- Pa₃SrBa₄O₁₂ in Im3̄m: r2SCAN plasma energy 0.57 eV, √⟨v_F²⟩ 0.49 ×10⁵ m/s, resistivity–mean free path product (ρλ) 80.2 ×10⁻¹⁶ Ω m², current spin polarisation P 34 %
- Cu₂UGe₂ in I4/mmm: HSE06 calculated band gap 0.00 eV; vs observed: band gap 0 eV (ThCr2Si2 type, a metal, no gap)
- HfY₃As₄ in Cmmm: r2SCAN CIELAB lightness L* 67, CIELAB a* -2, b* value -3, CIELAB chroma C* 3
- Bi₄Pd₆Sr in P6̄m2: r2SCAN E_f -0.36 eV per atom